With r2SCAN+rVV10, we obtain for the (001) facet of Mg₂CdCl₆ (C2/m, No. 12) a surface formation energy of 0.10 J m-2.

Calculations on Ag₂BeSiO₄ (C222₁, No. 20) with r²SCAN yield a volume of 11.3 Å^3/atom.

Calculations on the (0001) facet of Ta₂Tl₂CS₂ (R3̄m, No. 166) with r2SCAN+rVV10 yield a work function of 3.18 eV.

Calculations on rock-salt ScS (Fm3̄m, No. 225) with r²SCAN yield a relative spread of the superconducting gap over the Fermi surface (r2SCAN, with any SOC correction) of 54 %, a clean-limit London penetration depth (r2SCAN, with any spin-orbit correction) of 40 nm, a clean-limit coherence length (r2SCAN, with any SOC correction) of 62 nm, a λ⟨ω²⟩ (r2SCAN, with any SOC correction) of 327 meV² and a logarithmic average phonon frequency ω_log of 16.0 meV.

With r2SCAN+rVV10, we obtain for AgAuSb₂Te₂ (Cc, No. 9) (temperature: 300) a r2SCAN-BTE phonon thermal conductivity at 300 K, maximised over all directions of 1.75 W m-1 K-1, an isotopically pure average lattice thermal conductivity at 300 K (r2SCAN, BTE) of 1.44 W m-1 K-1, a Γ_4ph/Γ_total of heat-carrying phonons at 300 K (r2SCAN, BTE) of 14.2 %, a phonon mean free path at 50% cumulative lattice thermal conductivity at 300 K (BTE, r2SCAN) of 32.0 nm, a lattice thermal conductivity κa at 300 K from r2SCAN BTE calculations of 1.73 W m-1 K-1 and a phonon thermal conductivity along b at 300 K from r²SCAN Boltzmann transport calculations of 0.85 W m-1 K-1.

Calculations on MgMnF₆ (R3̄, No. 148) (temperature: 300) with r2SCAN+U yield a four-phonon contribution to the total scattering rate of heat-carrying phonons at 300 K (BTE, r2SCAN+U) of 14.1 % and a Λ50 (r2SCAN+U phonon BTE, 300 K) of 29.8 nm.

With r2SCAN+U, we obtain for Bi₂FeInO₆ (P2₁/c, No. 14) a volume of 12.9 Å^3/atom.

With r²SCAN, we obtain for Mg5Rh6Tl (Immm) an electrical resistivity due to phonon scattering at 300 K in the direction of highest conductivity, calculated with r²SCAN of 6.33 μΩ-cm.

With r2SCAN+rVV10, we obtain for zinc-blende GaSb a r2SCAN-BTE phonon thermal conductivity at 300 K, maximised over all directions of 37.93 W m-1 K-1.

Calculations on Co₂O₃ (Pbcn, No. 60) with r²SCAN yield an E_form of -1.28 eV/atom.

With r2SCAN+rVV10, we obtain for KBaCu2Sb2 (P21/c) a volume of 28.7 Å^3/atom.

With r²SCAN, we obtain for Ni₃Ga₂Ge (P6/mmm, No. 191) (spin-orbit: if heavy) a phonon-limited resistivity at 300 K along the most conductive direction (r2SCAN, with any spin-orbit correction) of 4.77 μΩ-cm, a maximum-to-minimum directional resistivity ratio from r2SCAN with any spin-orbit coupling correction of 4.46, a phonon contribution to the resistivity at 77 K from Ziman's formula with the r2SCAN functional and any spin-orbit coupling (SOC) correction of 1.49 μΩ-cm, a phonon-limited TCR at 300 K (r2SCAN, including any SOC correction) of 0.366 % per K, a r2SCAN Drude scattering time τ of electrons at 300 K, including any SOC correction of 16.4 fs and a plasma frequency (r2SCAN, with any SOC correction) of 5.50 eV.

With r²SCAN, we obtain for CaHgO₂ (R3̄m, No. 166) (temperature: 300, grain: 20) a κL along c at 300 K (r2SCAN-BTE) of 19.51 W m-1 K-1.

Calculations on K₃SnBi₂ (Cmcm, No. 63) with r2SCAN+rVV10 yield an E_form of -0.33 eV/atom.

Calculations on TlMn₃AuTe₄ (Ima2, No. 46) with HSE06 yield a calculated minimum direct band gap of 1.98 eV and a calculated band gap in the presence of spin-orbit coupling of 1.58 eV.

With r²SCAN, we obtain for MoGe2 (P6222) (temperature: 300) a Γ_4ph/Γ_total of heat-carrying phonons at 300 K (r2SCAN, BTE) of 6.6 %, a phonon mean free path at 50% cumulative lattice thermal conductivity at 300 K (BTE, r2SCAN) of 19.4 nm and a lattice thermal conductivity enhancement on isotopic purification at 300 K (r2SCAN) of 8.9 %.

Calculations on MgHf₃S₆ (I4₁/amd, No. 141) with r2SCAN+rVV10 yield a shear modulus μ of 25 GPa and a Young's modulus of 66 GPa.

Calculations on AlSi₃C₃N (P3m1, No. 156) with HSE06 yield an E_form of -0.56 eV/atom.

Calculations on Mg₄HgCd₂ZnSb₁₆ (P1, No. 1) with r2SCAN+rVV10 yield a r2SCAN-BTE phonon thermal conductivity at 300 K, maximised over all directions of 0.56 W m-1 K-1.

With PBEsol, with HSE06's band energies, we obtain for anatase TiO₂ (I4₁/amd, No. 141) a τm (holes) of 21 fs, a c-axis hole mobility (tetragonal, trigonal or hexagonal crystal) of 31 cm²/(V s), a hole mobility μh along the most favorable axis, calculated with full matrix elements of 31 cm²/(V s), a magnitude of the Seebeck coefficient at a hole concentration of 10¹⁸ cm⁻³ in that model of 610 μV K⁻¹, a HSE06 valence-band density-of-states mass of 4.03 m₀ and a basal-plane electron mobility (tetragonal, trigonal or hexagonal crystal) of 240 cm²/(V s).

Calculations on ZnAlON (Pmc2₁, No. 26) with HSE06 yield a volume of 11.1 Å^3/atom.

Calculations on ordered Zr₀.₅Ti₀.₅C (R3̄m, No. 166) with r²SCAN yield an electrical resistivity due to phonon scattering at 300 K in the direction of highest conductivity, calculated with r²SCAN of 15.01 μΩ-cm, a r2SCAN electrical resistivity anisotropy ratio (max/min) of 1.14, a ρph(77 K) from Ziman's formula with r2SCAN of 0.77 μΩ-cm, a temperature coefficient of resistivity (TCR) due to electron-phonon scattering at 300 K of 0.515 % per K, a r2SCAN Drude scattering time τ at 300 K of 23.5 fs and an intraband plasma energy at the r2SCAN level of 3.57 eV.

With Meep, on r2SCAN with the gap of HSE06, we obtain for Zr2TiIr3Bi3 (I-4m2) a wire-grid extinction ratio (ER) at λ = 365 nm of 48.1 dB and a wire-grid transmission for the passed polarisation at 365 nm of 60 %.

With r²SCAN, we obtain for the (010) facet of TiIr₃O₈ (Immm, No. 71) a surface formation energy of 1.47 J m-2.